Calculated properties

formula	case	functional	remark	result
wurtzite zinc monoxide	Sn-for-Zn substitution next to an Ag-for-Zn substitution, most stable geometry for each charge state	DFT (r2SCAN)	not checked against measurements	minimum principal component of the elastic dipole tensor, charge state +2, Fermi level at the valence band maximum (positive for expansion) 14.2 eV; middle eigenvalue of the elastic dipole tensor, charge state +2, EF at the valence band maximum (positive for lattice expansion) 18.6 eV; largest elastic dipole eigenvalue at charge +2, Fermi energy at the valence-band maximum (positive if the lattice expands) 23.1 eV
rock-salt magnesium monoxide	Pt-for-Mg substitution, charge +1, spin 1/2, about D4h symmetry, nucleus: Mg with 6 O at 2.02 to 2.11 Å, 4.28 Å from the atom with the most spin, mean of 2 alike	hybrid DFT (HSE06)	the isotropic part lacks core polarization	²⁵Mg Fermi contact term a_iso -5.40 MHz; anisotropic ²⁵Mg hyperfine coupling constant b (A∥ = a + 2b) -0.62 MHz
O vacancy near the interface of a Hf0.5Zr0.5O2 and SiO2 bilayer on Si(001), Hf0.5Zr0.5O2 outermost	2.7 Å into the amorphous Hf0.5Zr0.5O2 from interface 2, the first interface of SiO2 with Hf0.5Zr0.5O2, at a site bonded to 1 Hf + 2 Zr, Fermi level at the VBM of Si, against O2 molecules	HISS	one site in one model; includes a wider rearrangement of the stack; not converged with the cell's size; a lower structure may be missing; not checked against measurements	formation energy (q = +2) 4.80 eV
amorphous In-Zn-O with In:Zn = 2:1	O atom (of a hydroxyl; neighbours Zn at 2.12 Å (which has 4 O), In at 2.13 Å (5 O), In at 2.25 Å (6 O); H at 1.023 Å; 1.02 Å from the defect) at interstitial H (charge +1; as a hydroxyl; nearest metals In at 2.6 Å, In at 2.7 Å, In at 2.7 Å, Zn at 2.8 Å and In at 2.9 Å)	LAK ΔSCF on r2SCAN geometries	a learned potential made the glass; includes a lasting rearrangement of the glass; without the cell's charged background, about 0.2 eV higher per unit of positive charge	O 1s BE shift vs. mean O BE of the defect-free film 1.50 eV
W-doped Zn2SnO4 (P4122), 6.25% W_Zn, 1.5×10²¹ cm⁻³	uncharged dopants in a regular array, each next to 6 oxygen atoms, r2SCAN lattice as before doping, point symmetry 2 at the dopant, SOC ignored	TASK on r2SCAN geometries	the same calculation in HSE06 missed its lab check	c-axis optical effective mass of the undoped host at the same electron density in the rigid-band approximation 0.482 m0; optical effective mass perpendicular to the c axis (undoped host, rigid bands, same electron concentration) 0.489 m0
reaction Ru(acac)2(CO)2(g) + 2 SiH4(g) → Ru(s) + 2 SiH3OC(CH3)(CHC(CH3)(O))(g) + CHCOH(g) + 1/2 O2(g)	acac: acetylacetonate	RPBE//rev-vdW-DF2	this method missed its lab check, putting depositions too far uphill	ΔE_rxn (electronic) 3.95 eV; free energy of reaction, ΔGr, at 200 °C and a partial pressure of 1 bar for each gas 3.42 eV; free energy of reaction, ΔGr, at 300 °C and a partial pressure of 1 bar for each gas 3.28 eV; free energy of reaction, ΔGr, at 400 °C and a partial pressure of 1 bar for each gas 3.15 eV
free-standing Hf0.5Zr0.5O2 slab (parent phase: monoclinic P21/c, orientation: (-111), cation layers: 6)	plane-by-plane Hf–Zr alternation, no passivation, Sc_Hf ×2 and V_O ×1 per 44 Å², dopants in the outermost cation plane	r2SCAN on r2SCAN+rVV10 geometries	not checked against measurements	E_sol(Sc), bixbyite Sc2O3 consumed, monoclinic HfO2 released 0.058 eV per Sc; vacuum-level step change ΔΔE_vac (doped minus undoped, dopant side minus opposite side) -0.82 eV
α-cristobalite SiO2(101) with a single-silanol density of 4.9 nm⁻²	gain peak (mostly the O-H stretch of hydrogen-bonded OH bonded to Si; the lower in wavenumber of 2 such) in the infrared difference spectrum (after less before, reacting groups only, field normal to the surface, 20 cm-1 line width) of the step O-SiMe3* + ZrCp(NMe2)3 → O-Zr(C5H5)(NMe2)2* + SiMe3(NMe2) (earlier: SiMe3(NMe2) binds at O-H and loses NMe2 as HNMe2), A_cell = 1.6 nm²	r2SCAN+rVV10	not checked against measurements; the product may have lower forms	per-cell gain in infrared absorption intensity, given as that of one equally tall line 880 km/mol